We ran LAK ΔSCF on r2SCAN geometries on a Zr atom (bonded to 6 O at 2.07 to 2.19 Å and 1 F at 2.10 Å; bonded to the added F; 2.9 Å into the orthorhombic Hf0.5Zr0.5O2 from the electrode's outer plane that the polarization points towards) at interstitial F (2.5 Å into the orthorhombic Hf0.5Zr0.5O2 from the electrode's outer plane that the polarization points towards) in a stack of orthorhombic Hf$_{0.5}$Zr$_{0.5}$O$_2$ film between (001)-oriented tungsten electrodes, with 6.0 extra oxygen atoms per square nanometer (remark: atoms' shifts narrowly missed their lab check; one small model of the interface; the stack has a lower, rebuilt form; includes a wider rearrangement of the stack; a final state screened by an electron from the metal, up to 1 eV under the poorly screened one; the oxide's binding energies are probably too high) and found that its Zr 3d XPS binding energy difference (solid vs. Fermi level minus gas-phase ZrF$_4$ vs. vacuum level) is -9.19 eV.
We ran r2SCAN on r2SCAN+rVV10 geometries on a surface O atom (bonded to Si, and to Nb of the adsorbate; level with the adsorbate-free surface's top heavy atom; one of 2 alike) beside the adsorbed product of the step O-H* + O-NbCl4* → (O)2NbCl3* + HCl (earlier: NbCl5 binds at O-H and loses Cl as HCl) on amorphous SiO2 with 4.1 OH per nm² (coverage 0.69 per nm²) (remark: one small patch, and a learned potential made the glass; the surface is metastable, as it has a lower form; the product may have lower forms) and found that its ground-state Bader charge of O is -1.33 e, its Bader charge of O with the core hole (hole charge included) is -0.81 e and its CLS_max − CLS_min for O 1s over like atoms (initial state) is 0.30 eV.
We ran r2SCAN on HSE06 geometries on a gold dopant on a hafnium site in ordered Hf$_{0.5}$Zr$_{0.5}$O$_2$ in Pc (polar orthorhombic phase, Hf and Zr in alternate (001) planes, charge -2, spin 1/2, about C1 symmetry, nucleus: Zr with 7 O at 2.05 to 2.23 Å, 3.44 Å from the atom with the most spin) and found that its site spin magnetisation (Voronoi-cell integration) is 0.000 electrons.
We ran hybrid DFT (HSE06) on a defect pair of a manganese dopant on a gallium site and a phosphorus dopant on a nitrogen site in GaN (charge +1, spin 3/2, about Cs symmetry, nucleus: N with 1 Mn at 1.89 Å and 3 Ga at 1.98 to 1.99 Å, 1.89 Å from the atom with the most spin) and found that its ¹⁴N Fermi contact hyperfine constant is -4.58 MHz, its nitrogen-14 anisotropic hyperfine parameter (A∥ − a)/2 is -2.73 MHz, its ¹⁴N nuclear quadrupole coupling constant is 1.14 MHz, its EFG asymmetry (V$_{xx}$ − V$_{yy}$)/V$_{zz}$ is 0.37, its site spin magnetisation (Voronoi-cell integration) is -0.092 electrons and its s-orbital spin population in the atom's PAW sphere is -0.007 electrons.
We ran binary-encounter-Bethe (BEB) theory on G0W0 levels//ωB97X-D3(BJ) on gaseous In(iPr)2 (name: diisopropylindium) (remark: not checked against measurements) and found that its electron-impact total ionization cross section (TICS) at 8 eV is 0.325 Å², its electron-impact total ionization cross section (TICS) at 10 eV is 1.12 Å², its electron-impact total ionization cross section (TICS) at 12 eV is 1.97 Å², its electron-impact total ionization cross section (TICS) at 15 eV is 4.55 Å², its electron-impact total ionization cross section (TICS) at 20 eV is 9.78 Å² and its electron-impact total ionization cross section (TICS) at 30 eV is 17.1 Å².
We ran rev-vdW-DF2//r2SCAN+rVV10 on the reaction RuCp2 → Ru(C5H5)* + C5H5* (dissociative adsorption) on pristine Rh(111) surface (surface cell area 0.99 nm²) (remark: not checked against measurements; its electronic state is in doubt; r2SCAN+rVV10's magnetism here may be an artefact) and found that its adsorption energy of the reactant before it reacts (negative values mean binding) is -0.89 eV.
When tetragonal (P42/nmc) ZrO2 with Ca on 6.25% of the cation sites and Nb on 12.5% of the cation sites (stress-free, one quasi-random Zr26Nb4Ca2O64 cell) is calculated with hybrid DFT (HSE06) (remark: not checked against measurements; the tetragonal cell is distorted, and is tetragonal only on average; the cell is held, and may deform if free), the mean high-frequency relative permittivity is 4.67.
We ran r2SCAN+rVV10 on a surface Hf atom (bonded to 6 O and H; 1.7 Å below the adsorbate-free surface's top heavy atom; one of 2 alike) beside intact adsorbed SiH2(NMe2)2 on hydroxylated ($\bar{1}$11) surface of monoclinic HfO$_2$ with 2.3 terminal and 2.3 bridging OH groups per nm² (adsorption density 0.76 nm⁻²) (remark: a bond of the surface opens) and found that its shortest Hf-O bond distance is 1.99 Å, its longest Hf–O bond length is 2.25 Å and its d(Hf–H) is 2.02 Å.
We ran ωB97M-V//ωB97X-D3(BJ) on gaseous LaCl3(PMe3) (name: trichloro(trimethylphosphine)lanthanum) and found that its cation relaxation energy (E$_{relaxed}$ − E$_{neutral}$ geometry) is -1.43 eV and its ΔE$_{relax}$ (anion, neutral geometry → anion geometry) is -0.53 eV.
When a defect pair of a chlorine dopant on an oxygen site and an yttrium dopant on a zirconium site in baddeleyite (ZrO$_2$) (charge +1, spin 1/2, on the O site with 3 Zr at a mean 2.09 Å, about C1 symmetry, nucleus: Zr with 7 O at 2.04 to 2.28 Å, 2.21 Å from the atom with the most spin) is calculated with hybrid DFT (HSE06) (remark: this charge is never the stable one; the isotropic part is numerically unsure by about 3 MHz; the isotropic part lacks core polarization), the a$_{iso}$(⁹¹Zr) is 8.27 MHz.
We ran rev-vdW-DF2 on Mo(CO)6 adsorbed on CO-precovered Mo(321) with 6.6 CO per nm² (1.67 nm² surface supercell) (remark: an adsorbed state may be short-lived) and found that its net charge of the adsorbed species by Bader analysis is -3.63 e, its ΔWF on adsorption is 0.21 eV and its highest adsorbate normal-mode frequency (harmonic approximation) is 2041 cm⁻¹.
When a Ga atom (bonded to 5 O at 1.85 to 2.30 Å) in amorphous In-Ga-Zn oxide (In:Ga:Zn = 1:2:1) (defect-free, quenched sample 8) is calculated with HSE06 on r2SCAN geometries (remark: such values missed their lab check; a learned potential made the glass), the gallium-71 quadrupolar coupling C_Q is 22.1 MHz.